Simulation summary

At the r2SCAN + harmonic transition-state theory level, F migration by the interstitial mechanism in IrO2 [P42/mnm] (in the fastest direction, along [001], under 1 bar of F2, as if the solution stayed dilute and no compound formed) (remark: not checked against measurements) shows a log10 permeability in atoms/(m·s) at 100 °C of -12.4, a log10 permeability in atoms/(m·s) at 400 °C of 1.3 and a log10 permeability in atoms/(m·s) at 800 °C of 7.7.
According to r2SCAN + harmonic transition-state theory on rescaled RPBE geometries and vibrations, interstitial O (O_{i}) diffusion in Co [Fm-3m, cubic] (FM, p(O2) = 1 bar, dilute-solution approximation, compound formation neglected) (remark: the same calculation in RPBE missed its lab check on diffusivities; this functional tends to overestimate metals' moments) has a log10 permeability in atoms/(m·s) at 400 °C of 10.5 and a log10 permeability in atoms/(m·s) at 800 °C of 13.4.
At the RPBE + harmonic transition-state theory on rescaled r2SCAN geometries and vibrations level, interstitial Br (Br_{i}) diffusion in CuAl2 [I4/mcm, tetragonal] (parallel to [001] (fastest direction), Br2 pressure of 1 bar, dilute-solution approximation, ignoring compound precipitation) (remark: not checked against measurements; the small cell strains the interstitial, raising its energy; the small cell strains the saddle, raising its energy; the whole cell distorts at a saddle, so it may depend much on the cell's size; one saddle of the network is mostly a move of host atoms, with an assumed prefactor; one hop wasn't confirmed by a DFT saddle, so a barrier may be higher) shows a log10 permeability in atoms/(m·s) at 100 °C of -29.2, a log10 permeability in atoms/(m·s) at 400 °C of -8.3 and a log10 permeability in atoms/(m·s) at 800 °C of 1.5.
At the r2SCAN+rVV10 + harmonic transition-state theory on rescaled r2SCAN geometries and vibrations level, interstitial H (H_{i}) diffusion in AuAl2 [Fm-3m, cubic] (H2 pressure of 1 bar, dilute-solution approximation, neglecting tunneling and compound formation) (remark: not checked against measurements; rough, as the barrier is comparable to kT) shows a log10 permeability in atoms/(m·s) at 100 °C of 4.9, a log10 permeability in atoms/(m·s) at 400 °C of 11.2 and a log10 permeability in atoms/(m·s) at 800 °C of 14.1.
At the RPBE + harmonic transition-state theory on rescaled r2SCAN geometries and vibrations level, F migration by the interstitial mechanism in Ti [P63/mmc] (in the fastest direction, nearly isotropic, under 1 bar each of HF and H2, as if the solution stayed dilute and no compound formed) (remark: not checked against measurements) shows a log10 permeability in atoms/(m·s) at 800 °C of 14.4.
According to r2SCAN+rVV10 + harmonic transition-state theory on rescaled r2SCAN geometries and vibrations, interstitial S (S_{i}) diffusion in NiSi [Pnma, orthorhombic] (kick-out configuration with S in place of Ni at the energy minimum, transport along the fastest axis [010], H2S/H2 atmosphere with 1 bar of each gas, hypothetical dilute solution with no compound forming) (remark: not checked against measurements; the small cell strains the saddle, raising its energy; the barrier within one plane is at rougher settings; one saddle of the network is mostly a move of host atoms, with an assumed prefactor; an unconverged hop may be higher; a lower path may have been missed) has a log10 permeability in atoms/(m·s) at 100 °C of -48.8, a log10 permeability in atoms/(m·s) at 400 °C of -18.5 and a log10 permeability in atoms/(m·s) at 800 °C of -4.3.
At the RPBE + harmonic transition-state theory on rescaled r2SCAN geometries and vibrations level, interstitial Cl (Cl_{i}) diffusion in Ir [Fm-3m, cubic] (p(HCl) = p(H2) = 1 bar, assuming a dilute solution and no compound formation) (remark: not checked against measurements; the small cell strains the interstitial, raising its energy; the small cell strains the saddle, raising its energy) shows a log10 permeability in atoms/(m·s) at 100 °C of -132.5, a log10 permeability in atoms/(m·s) at 400 °C of -65.9 and a log10 permeability in atoms/(m·s) at 800 °C of -34.9.
According to PBEsol + harmonic transition-state theory on rescaled r2SCAN geometries and vibrations, F migration by the interstitial mechanism in NbAl3 [I4/mmm] (in the fastest direction, within the (001) plane, under 1 bar of F2, as if the solution stayed dilute and no compound formed) (remark: not checked against measurements; a lower path may have been missed; the barrier differs much at the rougher settings that chose the path; beyond the dilute limit, so only a formal value) has a log10 permeability in atoms/(m·s) at 100 °C of 20.0, a log10 permeability in atoms/(m·s) at 400 °C of 19.2 and a log10 permeability in atoms/(m·s) at 800 °C of 18.9.
At the r2SCAN+rVV10 + harmonic transition-state theory on rescaled r2SCAN geometries and vibrations level, interstitial B (B_{i}) diffusion in Mo [Im-3m, cubic] (p(B2H6) = p(H2) = 1 bar, assuming a dilute solution and no compound formation) (remark: the same calculation in r2SCAN missed its lab check on diffusivities) shows a log10 permeability in atoms/(m·s) at 100 °C of -11.2 and a log10 permeability in atoms/(m·s) at 400 °C of 6.1.
At the r2SCAN+rVV10 + harmonic transition-state theory on rescaled r2SCAN geometries and vibrations level, B migration by the interstitial mechanism in TiAl3 [I4/mmm] (in the fastest direction, within the (001) plane, under 1 bar each of B2H6 and H2, as if the solution stayed dilute and no compound formed) (remark: not checked against measurements) shows a log10 permeability in atoms/(m·s) at 100 °C of -2.3.
According to r2SCAN + harmonic transition-state theory, interstitial O (O_{i}) diffusion in TiSi [Pnma, orthorhombic] (parallel to [010] (fastest direction), O2 pressure of 1 bar, dilute-solution approximation, ignoring compound precipitation) (remark: not checked against measurements; beyond the dilute limit, so only a formal value) has a log10 permeability in atoms/(m·s) at 100 °C of 25.9, a log10 permeability in atoms/(m·s) at 400 °C of 22.2 and a log10 permeability in atoms/(m·s) at 800 °C of 20.5.
According to PBEsol + harmonic transition-state theory on rescaled r2SCAN geometries and vibrations, interstitial P (P_{i}) diffusion in Cu [Fm-3m, cubic] (at 1 bar P2, assuming a dilute solution and no compound formation) (remark: not checked against measurements) has a log10 permeability in atoms/(m·s) at 100 °C of -7.8, a log10 permeability in atoms/(m·s) at 400 °C of 3.8 and a log10 permeability in atoms/(m·s) at 800 °C of 9.2.